Simulation summary

When TlMgSbBr₆ (P3̄1c, trigonal) is calculated with HSE06 hybrid DFT, the V/N is 36.1 Å³ per atom.

We ran r2SCAN meta-GGA on La3Zr3Pd8 (R3) and found that its mass per unit volume is 8.820 g/cm^3, its average nearest-neighbor distance is 2.729 Å, its lattice constant a is 13.18 Å, its unit-cell edge length c is 5.787 Å and its average distance from the Zr site to its 10 nearest neighbors is 3.002 Å.

When C4H7I2NS2 (Cc) (+2.4% uniaxial strain along [010]) is calculated with DFT (PBEsol) (remark: without LO-TO splitting), the maximum zone-center phonon frequency (no LO-TO splitting) is 3053 1/cm.

We ran HSE06 hybrid DFT on Ag2SiSe3 (Cc) (on the lattice of Ag2SiS3) and found that its calculated E_g^dir is 2.259 eV.